DFT results

In the lab, VO (Fm-3m) shows a density of 5.5 g/cm³. We ran r2SCAN+U on vanadium monoxide (Cmcm) and found that its crystallographic density Dx is 5.57 g/cm^3 and its formation energy with respect to competing phases is 34 meV atom⁻¹.

When the BaCa2NSb (11-22) surface (P63/mmc) is calculated with r²SCAN (remark: may be polar), the surface energy σ is 0.87 J/m².

We ran r2SCAN+rVV10 on the Ge4SiTe5 (0001) surface (R3m) (remark: may be polar) and found that its surface energy σ is 0.39 J/m².

When NiPtAl2Si2 (P-4m2) is calculated with r²SCAN, the average volume per atom is 15.0 A^3/atom.

When Ge3Mn16SbTe8 (C2/m) is calculated with r²SCAN, the average volume per atom is 25.3 A^3/atom.

We ran r²SCAN on Co2NaSb3V2 (P3m1) and found that its net magnetization is 0.00 Bohr magnetons per atom.

When the Al2CN (101) surface (P-4m2) is calculated with r²SCAN, the surface energy σ is 0.75 J/m².

When CaNd6Sc7Te14 (R-3) is calculated with r²SCAN, the enthalpy of formation is -1.48 eV atom⁻¹.

When S4SnTi (P2/m) is calculated with rev-vdW-DF2, the crystallographic density Dx is 3.87 g/cm^3, the formation energy with respect to competing phases is 77 meV atom⁻¹ and the density of states at the Fermi level is 0.18 per eV per atom.

We ran r2SCAN+rVV10 on BaPRb (P-421m) (element: Ba) and found that its vdW-corrected r2SCAN ω_min over optical modes at Γ and cell-doubling modes is 20 cm⁻¹.

When AgBi2Cu3O7 (P2/m) is calculated with r²SCAN (remark: the magnetic order is undecided), the net magnetization is 0.06 Bohr magnetons per atom.

We ran r²SCAN on AgAl5H2O10Pd2 (P2/m) and found that its minimum principal-axis plasma energy ħω_p,min is 0.02 eV, its principal plasma energy ratio ħω_p,mid/ħω_p,max is 0.93, its planar-surface αs is 75 %, its daylight transmittance at a film thickness of 200 nm is 13 %, its plasmonic quality factor −ε1/ε2 at 555 nm is 0.00 and its reflectance at 555 nm is 14 %.

When Al2Ga3La3O14Sn (P321) is calculated with r²SCAN, the lattice thermal conductivity along the most conductive direction at room temperature (BTE, r2SCAN) is 1.79 W m⁻¹ K⁻¹.

We ran r2SCAN, harmonic on BaSnF6 (R-3) (element: Sn) and found that its single-axis r.m.s. atomic displacement √⟨u²⟩ of Sn at T = 298 K (r2SCAN meta-GGA) is 0.088 Å.

When zinc-blende InAs (F-43m) is calculated with r²SCAN, the e-ph coupling parameter for 0.1 doped holes per atom using the r²SCAN functional is 0.27, the logarithmic average phonon frequency ω_log at 0.1 holes per atom in r2SCAN is 11.0 meV, the superconducting Tc from an anisotropic r2SCAN calculation at a hole concentration of 0.1 per atom is 0.0 K and the SC transition temperature (r2SCAN, hole-doped, 0.1 h⁺/atom) is 0.0 K.

We ran r²SCAN on BeSe4Zn3 (I-42m) (temperature: 300) and found that its lattice thermal conductivity along the most conductive direction at room temperature (BTE, r2SCAN) is 15.48 W m⁻¹ K⁻¹, its average lattice thermal conductivity κL at room temperature without isotope scattering (Boltzmann transport equation, r2SCAN) is 16.23 W m⁻¹ K⁻¹, its four-phonon (4ph) share of scattering among the phonons responsible for heat transport at room temperature from the Peierls–Boltzmann equation in r2SCAN is 12.7 %, its phonon mean free path at which the normalized cumulative κL reaches 0.5 (BTE with r2SCAN, T = 300 K) is 159.6 nm, its phononic thermal conductivity κph parallel to the crystallographic a axis at room temperature from the BTE at the r2SCAN level is 15.48 W m⁻¹ K⁻¹ and its b-axis lattice thermal conductivity at room temperature from the Boltzmann transport equation with r2SCAN is 15.48 W m⁻¹ K⁻¹.

When BBeO6VZn (C2) (temperature: 300, grain: 20) is calculated with HSE, the lattice thermal conductivity along the most conductive direction at room temperature from the Boltzmann transport equation with HSE06 is 15.22 W m⁻¹ K⁻¹, the direction-averaged LTC in the isotopically pure limit at room temperature (phonon BTE at the HSE06 level) is 12.19 W m⁻¹ K⁻¹, the 4ph share of the total scattering rate of heat-carrying phonons at room temperature (HSE06 phonon BTE) is 5.5 %, the phonon mean free path at which the normalized cumulative κL reaches 0.5 (BTE with HSE06, T = 300 K) is 75.7 nm, the lattice thermal conductivity along the a axis at room temperature from the Boltzmann transport equation with HSE06 is 15.20 W m⁻¹ K⁻¹ and the HSE06 phonon thermal conductivity in the b direction at room temperature from Boltzmann transport theory is 10.81 W m⁻¹ K⁻¹.

When Co3O6Y (C2/m) (temperature: 300, mass of: Co, mass: 92.9) is calculated with Boltzmann equation in PET-MAD, on a structure that the potential relaxed and DFT didn't, with Co's mass set to 92.9, the relative coherence contribution to the lattice thermal conductivity at room temperature (BTE, machine-learned potential, mass of one element modified) is 0.79 %, the four-phonon scattering fraction for heat-carrying phonons at room temperature (BTE, MLIP, one element's mass changed) is 4.9 %, the mean free path above which phonons carry half of the heat at room temperature (Boltzmann transport equation, machine-learned potential, altered mass for one element) is 36.6 nm, the a-axis lattice thermal conductivity at room temperature (BTE, machine-learned potential, atomic mass of one element modified) is 34.91 W m⁻¹ K⁻¹, the κL along b at room temperature (BTE, MLIP, one element's mass modified) is 28.81 W m⁻¹ K⁻¹ and the lattice thermal conductivity along the c axis at room temperature (BTE, machine-learning potential) with the atomic mass of one element changed is 13.10 W m⁻¹ K⁻¹.

We ran r2SCAN+rVV10 on Bi2GaO5 (Cmc21) and found that its average volume per atom is 13.9 A^3/atom.

When KO2Tm (P63/mmc) is calculated with r²SCAN, the r2SCAN high-frequency relative permittivity is 3.32.

When ZnHfN2 (R-3m) is calculated with r²SCAN, the net magnetization is 0.00 Bohr magnetons per atom.

We ran r²SCAN on CoIr4 (I4/m) and found that its average volume per atom is 13.7 A^3/atom.

When La4O9Sr3 (Cc) is calculated with HSE, the average volume per atom is 16.3 A^3/atom.

We ran r²SCAN on cesium hexafluorotantalate (R-3) and found that its r2SCAN high-frequency relative permittivity is 2.14.

When Ir4Ge3Sb6Te3 (R-3) (temperature: 300, doping: 20) is calculated with r²SCAN, the Fermi surface complexity factor at room temperature for an electron concentration of 10²⁰ cm⁻³ is 1.4, the n-type power factor anisotropy at room temperature (best-axis peak over worst-axis value at the same doping) is 1.4, the Fermi surface complexity factor at room temperature for a hole concentration of 10²⁰ cm⁻³ is 0.4 and the p-type PF_best/PF_worst at room temperature and the optimal doping for the best axis is 1.1.

When GaLu2Si (Amm2) (spin-orbit: if heavy) is calculated with the Boltzmann equation for a metal (r2SCAN, scaled by Ziman's formula, with PBEsol's spin-orbit correction), the ρph(77 K) from Ziman's formula (r2SCAN, with any SOC correction) is 4.31 uOhm cm.

We ran r2SCAN, of the electrons alone, at long wavelengths on KNa2O4P (Pmn21) and found that its refractive index anisotropy (Δn) is 0.001 and its n is 1.502.

When Ba3Mn7O10 (Pmmm) (element: O) is calculated with harmonic phonons (r2SCAN+U, with PBEsol+U's Born charges), the minimum Γ-point optical phonon frequency using r2SCAN with a Hubbard U correction (imaginary modes negative) is 43 cm⁻¹, the r2SCAN+U wavenumber of the highest optical mode at Γ excluding the non-analytical term is 560 cm⁻¹, the wavenumber of the softest cell-doubling mode from r²SCAN+U (negative when imaginary) is 23 cm⁻¹, the r2SCAN+U most negative phonon frequency (0 if no imaginary modes) is 0 cm⁻¹, the phonon ω_max (r2SCAN+U) is 566 cm⁻¹ and the r²SCAN+U mean phonon frequency ⟨ω⟩ is 249 cm⁻¹.

When the O7Se2Tb2 (210) surface (P42/ncm) is calculated with r²SCAN, the surface energy σ is 0.79 J/m².

We ran r2SCAN+rVV10 on CH2O2F2·HF (P-1) and found that its shear modulus of elasticity is 3 GPa and its E is 8 GPa.

When Sr5Pd4S (P-4m2) is calculated with r²SCAN, the enthalpy of formation is -0.94 eV atom⁻¹.

We ran r²SCAN on the Br4Cl2GeHf (010) surface (Cm) and found that its VBM depth below vacuum is 7.16 eV.